Simulation summary

- a free-standing (110) film of 6 cation layers cut from tetragonal (P42/nmc) ZrO2, indexed on a 3.6 × 3.6 × 5.2 Å cell, with 1 × (O replaced by 2 F) on each face per 26 Å² cell: r²SCAN+rVV10 (remark: not checked against measurements; it may have no barrier to the lower form; only metastable) average nearest-neighbour bond length in cation plane 1 starting from the higher-vacuum-level face 2.103 Å, average nearest-neighbour bond length in cation plane 2 starting from the higher-vacuum-level face 2.169 Å, average nearest-neighbour bond length in cation plane 3 starting from the higher-vacuum-level face 2.154 Å, average nearest-neighbour bond length in cation plane 4 starting from the higher-vacuum-level face 2.155 Å, average nearest-neighbour bond length in cation plane 5 starting from the higher-vacuum-level face 2.174 Å, average nearest-neighbour bond length in cation plane 6 starting from the higher-vacuum-level face 2.108 Å
- a free-standing (100) film of 6 cation layers cut from monoclinic (P21/c) HfO2, 2×1 cell, bare: r²SCAN+rVV10 (remark: not checked against measurements) mean metal–ligand bond distance ⟨d⟩ in metal layer 1 numbered from the surface and averaged over the two faces 2.074 Å, mean metal–ligand bond distance ⟨d⟩ in metal layer 2 numbered from the surface and averaged over the two faces 2.121 Å, mean metal–ligand bond distance ⟨d⟩ in metal layer 3 numbered from the surface and averaged over the two faces 2.125 Å
- free-standing (100) slab of tetragonal (P42/nmc) Hf₀.₅Zr₀.₅O₂ with 8 cation layers, indexed on a 3.6 × 3.6 × 5.2 Å cell, Hf and Zr in alternate planes, with 5 H2O taken up on each face per 37 Å² cell: r²SCAN+rVV10 (remark: not checked against measurements; some molecules are loosely bound and turn easily; sensitive to the arrangement of H) average nearest-neighbour bond length in cation plane 1 starting from the higher-vacuum-level face 2.106 Å, average nearest-neighbour bond length in cation plane 2 starting from the higher-vacuum-level face 2.160 Å, average nearest-neighbour bond length in cation plane 3 starting from the higher-vacuum-level face 2.154 Å, average nearest-neighbour bond length in cation plane 4 starting from the higher-vacuum-level face 2.152 Å, average nearest-neighbour bond length in cation plane 5 starting from the higher-vacuum-level face 2.150 Å, average nearest-neighbour bond length in cation plane 6 starting from the higher-vacuum-level face 2.140 Å